Crystal; System; Theory; Remark; Result
m-ZrO₂ (-111) slab in vacuum (P21/c, 6 cation layers); with 2 H2O taken up on each face, doped with 1 La for Zr and 1 interstitial H per 44 Å² cell, dopants in the second cation layer; r2SCAN on r2SCAN+rVV10 geometries; not checked against measurements; solution energy (taking up hexagonal La2O3 and H2O and giving off monoclinic ZrO2) 0.733 eV per La
t-Hf₀.₅Zr₀.₅O₂ (101) slab in vacuum (P42/nmc, 6 cation layers); indexed on a 3.6 × 3.6 × 5.2 Å cell, Hf and Zr in alternate planes, with 2 H2O taken up on each face, doped with 2 La for Hf and 1 O vacancy per 45 Å² cell, dopants in the outermost cation layer at the face with the higher vacuum level before doping; one-shot HSE06 on r2SCAN+rVV10 orbitals and geometries; "not checked against measurements; includes a lasting rearrangement of the host"; solution energy (taking up hexagonal La2O3 and giving off monoclinic HfO2) -0.699 eV per La